{"formula": "SnPt4La", "sg": "F-43m, cubic", "xc": "r²SCAN", "reflectance at a wavelength of 450 nm [%]": 56, "reflectance at a wavelength of 550 nm [%]": 58, "reflectance at a wavelength of 633 nm [%]": 53, "reflectance at a wavelength of 650 nm [%]": 51}
{"formula": "SnCoMg30O32", "sg": "P4/mmm, tetragonal", "xc": "r2SCAN+U", "E_f [eV per atom]": -2.88}
{"formula": "GaAg2Ca5", "sg": "I4/mcm, tetragonal", "xc": "r²SCAN", "elastic modulus c11 [GPa]": 51.7, "elastic modulus c12 [GPa]": 26.4, "elastic modulus c13 [GPa]": 25.3, "elastic modulus c33 [GPa]": 42.4, "elastic modulus c44 [GPa]": 17.0, "elastic modulus c66 [GPa]": 21.3}
{"formula": "Al2SnSe4", "sg": "I4/m", "xc": "HSE06", "calculated band-gap energy [eV]": 1.22}
{"formula": "CrMn2K2O6", "sg": "C2, monoclinic", "xc": "HSE06", "calculated band-gap energy [eV]": 2.52}
{"formula": "V3Te", "sg": "Pm-3n, cubic", "xc": "r²SCAN", "magnetic moment per atom [μB/atom]": 0.00}
{"formula": "ZnRh3Ca3", "sg": "Cmcm, orthorhombic", "xc": "r²SCAN", "incompressibility [GPa]": 70}
{"formula": "Pt2Mg3Sr2", "sg": "C2/m, monoclinic", "xc": "r²SCAN", "G [GPa]": 25.2, "E [GPa]": 64.8, "Poisson ratio": 0.28, "density ρ [g cm⁻³]": 6.18, "bulk modulus [GPa]": 48.7, "Ranganathan–Ostoja-Starzewski anisotropy index": 0.37}